When Y2ZrO5 in C2/c is calculated with HSE06, the length of lattice vector a is 11.72 angstrom, the b lattice parameter is 5.510 angstrom and the c-axis length is 7.655 angstrom. We ran HISS on terbium dodecaboride in Fm-3m and found that its calculated band gap is 0.0 eV. In the lab, it shows a band gap of 0 eV (UB12 type, metallic, no gap).